First-principles data

- hydroxylated α-Al2O3(0001), with 15.3 bridging OH per nm², reaction O-H* + Ti(OEt)4 → O-Ti(OEt)3* + EtOH (first ligand exchange), 1.37 nm² cell: r2SCAN+rVV10 saddle-point distance R(H···O) of the bond formed in the reaction 1.97 Å, saddle-point distance R(Ti···O) of the bond formed in the reaction 1.92 Å, TS bond length of the scissile O-H bond 0.98 Å, TS bond length of the scissile Ti-O bond 1.90 Å, lower bound on the imaginary frequency of the transition state 1020 cm-1